- cubic ThTl3 (Pm-3m, #221): optB86b-vdW calculated bandgap 0.00 eV [experiment: band gap 0 eV (a metal, no gap)]
- yavapaiite-type BaGeP2O8 (C2/m), Cl substituting for O (4-fold site), 1 in 24: vdW-DF-cx (remark: doubtful: it includes the strain energy of another functional's geometry) ΔE_sub 3.75 eV
- lead difluoride, (001)-oriented film, thickness of about 8 Å, with substitution of the outermost Pb by Sn: GLLB-SC calculated bandgap 6.35 eV
- rhombohedral cadmium metastannate, (11-20) surface, 11.0 Å slab: PBEsol EA 5.78 eV
- WMo (Cmme): PBEsol lattice parameter a 3.138 Å, cell length b 4.443 Å, c-axis lattice parameter 8.890 Å, crystal density 15.00 g/cm³, average nearest-neighbor distance ⟨dNN⟩ 2.713 Å, smallest interatomic separation 2.707 Å
- orthorhombic MoTaW (Fmm2, #42), (010) surface, 11.5 Å slab: PBE calculated bandgap 0.00 eV
- wurtzite cadmium(II) selenide (P6_3mc, #186), (10-10) surface, 11.2 Å slab: HSE06@PBE VBM depth below vacuum 6.22 eV [experiment: CdSe (wurtzite, P63mc): ionisation energy 6.62 eV (photothreshold)]
- ZrPtSe2Te2, sheet: LDA calculated bandgap 0.23 eV
- triclinic HfS5Se2Sn3Te (P1, #1): PBE average volume per atom 26.5 Å^3/atom
- B2NP (R3m), (11-20) surface, 4.3 Å film: PBEsol E_surf 1.11 J m⁻²
- cubic barium titanium oxide (Pm-3m, #221): LDA heat of formation -3.51 eV/atom [experiment: BaTiO3 (P4mm): formation enthalpy -1659.8 kJ/mol (298 K)]
- rock-salt BaO (Fm-3m): PBE lattice parameter a 5.593 Å, crystal density 5.822 g/cm³, average nearest-neighbor distance ⟨dNN⟩ 2.796 Å, avg. distance from Ba to its 6 NNs 2.796 Å [experiment: a = 5.53 Å (rock salt), density 5.992 g/cm³]